MS-PBEl predicts that orthorhombic Al4 Ta1 Ti1 (space group #63) has a density of states within about 0.4 eV of the Fermi energy of 0.422 states/eV per atom. HSE06 hybrid DFT gives monoclinic C1 Pb1 Si8 (space group #8) a density of states within about 0.4 eV of the Fermi energy of 0.143 states/eV per atom. HSEsol gives the neutral Se vacancy (site 2 of 3) in monoclinic As1 Se5 Y6 (space group #12) (36-atom simulation cell) a density of states within about 0.4 eV of the Fermi energy of 0.418 states/eV per atom. optPBE-vdW predicts that orthorhombic Fe6 Ga4 Ge5 Si3 (space group #38) has a density of states within about 0.4 eV of the Fermi energy of 0.448 states/eV per atom. HSE06 hybrid DFT gives a neutral Ni vacancy (next to 8 Al, 2 Ni and 4 Rh) in Rh3CoNi3Al7 (space group P1) (28-atom cell) a density of states within about 0.4 eV of the Fermi energy of 0.235 states/eV per atom, a spin polarization near the Fermi level of 15.39 %, a M<sub>tot</sub> per cell of 3.729 μB and a maximum site-projected spin moment of 1.560 μB. r2SCAN meta-GGA predicts that Ag replacing Au in hexagonal Au1 P1 Sr1 (space group #187) (dopant: Ag, 12.5%) has a density of states within about 0.4 eV of the Fermi energy of 0.203 states/eV per atom. r2SCAN meta-GGA predicts that orthorhombic silver indium disulfide (space group #31) has a density of states within about 0.4 eV of the Fermi energy of 0.055 states/eV per atom. HSE06 hybrid DFT gives a neutral La vacancy (site 1 of 2) in La2Pd2PAsO2 (space group P4mm) (32-atom cell) a density of states within about 0.4 eV of the Fermi energy of 0.258 states/eV per atom.